First-principles data

structural model 3 of the Si(001)/SiO$_2$ interface, Si dangling bond (backed by three Si, a centre of the Pb family) near the interface, 0.9 Å into the Si from interface 1, total charge 0, reaction: Si• + H2 → Si-H + H; LC-ωPBE (remark: one path at one site in one model; the same calculation in HSE06 missed its lab check); reaction energy referenced to isolated reactants, with the products fully separated 0.96 eV
HfO2/SiO2 on Si(110), Si dangling bond (backed by three Si, a centre of the Pb family) near the interface, 0.8 Å into the Si from interface 4, the lower (110) face of Si against SiO2, total charge 0, reaction: Si• + H2 → Si-H + H; HISS (remark: one path at one site in one model; the same calculation in HSE06 missed its lab check); reaction energy referenced to isolated reactants, with the products fully separated 1.11 eV